According to HSE06 hybrid DFT, a (010)-oriented surface of GaZnAgTe<sub>3</sub> (Cm) (thickness t = 4.3 Å) has a calculated lowest direct bandgap of 2.572 eV.
According to GW (G0W0@r2SCAN), a (100)-oriented surface of MgSrGe (Pnma) (thickness t = 7.8 Å) has a calculated lowest direct bandgap of 0.279 eV.
According to TASK, BiInTe<sub>2</sub> (R3m) has a calculated lowest direct bandgap of 0.792 eV.
At the N12 level, the (11-20) surface of Hg3Zn2Te5 (R3m) (9.0 Å film) shows a calculated lowest direct bandgap of 1.007 eV.
At the HSEsol level, a (100)-oriented surface of GaIn<sub>2</sub>As<sub>2</sub>Sb (I-4m2) (thickness t = 10.7 Å) shows a calculated lowest direct bandgap of 0.929 eV.
At the HSE12+SOC level, a (010)-oriented surface of MgBa<sub>3</sub>Ge<sub>2</sub> (Ibam) (thickness t = 15.3 Å) shows a calculated lowest direct bandgap of 0.677 eV.
At the HISS+SOC level, the (100) surface of CsAc2F7 (Cmmm) (11.6 Å film) shows a calculated lowest direct bandgap of 8.094 eV.
At the HSE06 hybrid DFT level, a thin (100)-oriented layer of SrO<sub>2</sub> (strontium dioxide) (ca. 10 Å thick) shows a calculated lowest direct bandgap of 4.036 eV.
According to HISS, an atomically thin sheet of PtHgCl<sub>6</sub> (C2/m) (N = 2 layers) has a calculated lowest direct bandgap of 3.182 eV.
At the PBEsol+D3(BJ) level, a (11-20)-oriented surface of GaInPSb (P3m1) (thickness t = 6.3 Å) shows a calculated lowest direct bandgap of 0.705 eV.
According to N12-SX, Sn<sub>2</sub>CaK<sub>2</sub>S<sub>4</sub> (C2/m) has a calculated lowest direct bandgap of 1.790 eV.
At the DFT-LDA level, AlGa<sub>3</sub>SeTe<sub>5</sub> (Cm) shows a calculated lowest direct bandgap of 0.384 eV.
According to HISS, a (010)-oriented surface of Cd<sub>2</sub>MgO<sub>3</sub> (Cc) (thickness t = 15.6 Å) has a calculated lowest direct bandgap of 3.013 eV.
At the HSE06 hybrid DFT level, Ge<sub>3</sub>Si (Pmm2) shows a calculated lowest direct bandgap of 0.670 eV.
At the HSE06 hybrid DFT level, Rb2TiBr4I2 (C2/m) shows a calculated lowest direct bandgap of 2.373 eV.
At the HSE06 hybrid DFT level, a (101)-oriented surface of MgS (magnesium sulphide) (P4<sub>2</sub>/mnm) (thickness t = 10.5 Å) shows a calculated lowest direct bandgap of 4.164 eV.
According to GGA-PBEsol, the (100) surface of BeAg2SnS4 (I-42m) (5.2 Å film) has a calculated lowest direct bandgap of 0.882 eV.
According to HISS, the (100) surface of TlAsSe₃ (P2₁) (slab thickness = 19.1 Å) has a calculated lowest direct bandgap of 1.657 eV.
According to HSE06 hybrid DFT, Ga2NP (Pmc21) has a calculated lowest direct bandgap of 1.043 eV.
At the HSE06 hybrid DFT level, a (101)-oriented surface of BiAgF<sub>4</sub> (P4/mmm) (thickness t = 6.5 Å) shows a calculated lowest direct bandgap of 4.497 eV.
At the HISS level, a (11-20)-oriented surface of SnSi<sub>8</sub>C (R3m) (thickness t = 7.5 Å) (remark: doubtful) shows a calculated lowest direct bandgap of 0.271 eV.
According to HSE06 hybrid DFT, K<sub>2</sub>Se<sub>5</sub> (dipotassium pentaselenide) (C2/m) has a calculated lowest direct bandgap of 1.898 eV.
At the HSE06+D3 level, a sheet of Mo2S3Se (Pmc21) (3 layers) shows a calculated lowest direct bandgap of 1.453 eV.
According to HISS, the (100) surface of BaAgSF (P4/nmm) (16.8 Å film) has a calculated lowest direct bandgap of 2.784 eV.
According to TASK, a (001)-oriented surface of Sn<sub>2</sub>GeSi (P2<sub>1</sub>/m) (14.0-Å-thick slab passivated with hydrogen) has a calculated lowest direct bandgap of 0.884 eV.
According to HISS, a (100)-oriented surface of Zn<sub>3</sub>Cd<sub>2</sub>SSe<sub>4</sub> (C2) (thickness t = 9.1 Å) has a calculated lowest direct bandgap of 2.331 eV.
At the r2SCAN meta-GGA level, a (100)-oriented surface of Al<sub>2</sub>MgGeN<sub>4</sub> (I-42m) (thickness t = 9.0 Å) shows a calculated lowest direct bandgap of 0.308 eV.
At the r2SCAN+rVV10 level, LaPSe (Pnma) (remark: doubtful: the gap is so narrow that the bands may be crossed or inverted) shows a calculated lowest direct bandgap of 0.101 eV.
According to HSE06 hybrid DFT, the (110) surface of La2NSeF (C2/m) (3.8 Å film) (remark: doubtful: the cells may differ in a second way, such as a distortion that only some of them made, so their differences needn't come from the stated change) has a calculated lowest direct bandgap of 2.447 eV.
According to GGA-PBEsol, a (010)-oriented surface of TlSrO<sub>2</sub>Br (P2<sub>1</sub>/m) (thickness t = 6.5 Å) has a calculated lowest direct bandgap of 1.973 eV.
According to vdW-DF-cx, an atomically thin sheet of BiSbTe<sub>3</sub> (Pmn2<sub>1</sub>) (layer number N = 1) has a calculated lowest direct bandgap of 0.950 eV.
At the GAM level, a (110)-oriented surface of Mg<sub>2</sub>SSe (I-42d) (thickness t = 6.1 Å) shows a calculated lowest direct bandgap of 2.597 eV.